Simulation summary

Ti3Nb2Cr3N8 (Pm), +2.4% biaxial strain in the (010) plane
functional: SevenNet-0 (machine-learned potential)
E(ε) − E(0): 1.912 meV/atom
avg. in-plane stress (+ = tension): 3.363 GPa

antifluorite sodium selenide (Fm3̄m, cubic), +1% uniaxial strain along [001]
functional: GGA-PBEsol
E(ε) − E(0): 0.279 meV/atom
applied uniaxial stress (σ > 0 for tension): 0.388 GPa

rock-salt silver chloride (Fm3̄m, cubic), +1.12% shear strain between [110] and [001]
functional: PET-OMAD-S (machine-learned potential)
E(ε) − E(0): 0.039 meV/atom
τ: 0.055 GPa

Sn₂Cu₂CeLa (P3̄m1, trigonal), -1.5% biaxial strain in the (11-20) plane
functional: MACE-MPA-0 (machine-learned potential)
E(ε) − E(0): 3.992 meV/atom
avg. in-plane stress (+ = tension): -1.803 GPa

rutile GeO2 (P42/mnm), +3% shear strain between [110] and [001]
functional: rigid-ion Morse (force field)
E(ε) − E(0): 4.470 meV/atom
τ: 5.083 GPa

rhombohedral barium titanate, +3% uniaxial strain along [0001], other dimensions held
functional: rigid-ion Morse (force field)
remark: doubtful
E(ε) − E(0): 11.46 meV/atom
applied uniaxial stress (σ > 0 for tension): 9.333 GPa

Fe₃Mn (C2/m, monoclinic), +4.5% uniaxial strain along [001], other dimensions held
functional: MEAM (force field)
remark: doubtful
E(ε) − E(0): 17.37 meV/atom
applied uniaxial stress (σ > 0 for tension): 9.754 GPa

LaOBiS₂, two-dimensional crystal, +3% biaxial strain in its plane
functional: PET-MAD-S 1.6+D3(BJ) (machine-learned potential)
E(ε) − E(0): 17.57 meV/atom
average in-plane stress (tensile positive): 5.425 N/m

GaInN₂ (P3m1, trigonal), -1% biaxial strain in the (10-10) plane
functional: DFT-LDA
E(ε) − E(0): 2.618 meV/atom
avg. in-plane stress (+ = tension): -3.129 GPa

tetragonal perovskite lead titanate, -1.5% biaxial strain in the (001) plane
functional: DFT-LDA
E(ε) − E(0): 2.923 meV/atom
avg. in-plane stress (+ = tension): -2.237 GPa

Sn₂Hf₄SiGeO₁₆ (P4̄m2, tetragonal), -1% uniaxial strain along [100]
functional: GGA-PBEsol
remark: doubtful: the cells may differ in a second way, such as a distortion that only some of them made, so their differences needn't come from the stated change
E(ε) − E(0): -0.039 meV/atom
applied uniaxial stress (σ > 0 for tension): -1.633 GPa

zinc blende ZnS (F4̄3m, cubic), -2% biaxial strain in the (001) plane
functional: GGA-PBEsol
E(ε) − E(0): 4.752 meV/atom
avg. in-plane stress (+ = tension): -1.995 GPa

Ti₃P₂S₃ (P6̄2m, hexagonal), -1.5% biaxial strain in the (0001) plane, other dimensions held
functional: PET-MAD-S 1.6 (machine-learned potential)
E(ε) − E(0): 8.948 meV/atom
avg. in-plane stress (+ = tension): -5.798 GPa

NiAs-type molybdenum mononitride (P6₃/mmc, hexagonal), +6.75% shear strain between [11-20] and [0001]
functional: PET-OMat-S (machine-learned potential)
E(ε) − E(0): 39.34 meV/atom
τ: 18.18 GPa

Fe2S3O12 (R-3), +1% biaxial strain in the (0001) plane
functional: MACE-MPA-0 (machine-learned potential)
E(ε) − E(0): 0.599 meV/atom
avg. in-plane stress (+ = tension): 0.704 GPa

GaB₂N₃ (Imm2, orthorhombic), +1.6% biaxial strain in the (001) plane
functional: PET-OMAD-S (machine-learned potential)
E(ε) − E(0): 6.461 meV/atom
avg. in-plane stress (+ = tension): 8.470 GPa